added carbon atom in amorphous Ta<sub>50</sub>N<sub>32</sub>O<sub>18</sub>, strongest binding site per cell, averaged across cells | DFT-r2SCAN (remark: a most stable site has a host atom moved to another place, and a lower one may have been missed; a learned potential made the glass) | distance from C to the nearest host atom 2.13 Å | coordination number of C 6